Calculated properties

1. Hf3Ge3N8 in Imm2, neutral Ge vacancy (5-fold site), 28-atom cell: HSE06@PBE theoretical largest energy gap near the Fermi level 2.333 eV, theoretical E_LUMO − E_HOMO 2.333 eV
2. Al8 As7 Sb1 in No. 5: r²SCANh theoretical largest energy gap near the Fermi level 2.074 eV, theoretical E_LUMO − E_HOMO 2.074 eV